According to GGA-PBEsol, triclinic ordered Ta5Mo0.5W0.5 (space group P-1, no. 2) has a mean distance from W to its 8 nearest neighbours of 2.781 Å.
According to r²SCAN, Ti3V3Mo2WCo3 (space group Imm2) has a mean distance from W to its 8 nearest neighbours of 2.605 Å.
At the r²SCAN level, orthorhombic ordered Nb3Mo0.5W1.5 (space group Amm2, no. 38) shows a mean distance from W to its 8 nearest neighbours of 2.791 Å.
According to r²SCAN, orthorhombic Ti3Ta6Mo2W (space group Immm, no. 71) has a mean distance from W to its 8 nearest neighbours of 2.765 Å.